First-principles data

A Si atom (in a molecule with no bond to the surface; bonded to O and 3 C) of intact adsorbed SiMe3(OMe) on hydroxylated α-cristobalite SiO2(101) (single silanols, 4.9 OH/nm²) (0.61 nm⁻² coverage) was studied in PBEsol ΔSCF on r2SCAN+rVV10 geometries (remark: not checked against measurements), where its core-level Si 2p3/2 binding-energy shift (relative to Si bonded to O and 3 C in gaseous SiMe3(OMe)) equals 0.13 eV.